Computed values

ZrMnAu2 (P4/mmm, no. 123) by DFT-r2SCAN → V/N 18.1 Å^3/atom
SbSiTe4 (P-3) by r2SCAN+rVV10 → V/N 32.4 Å^3/atom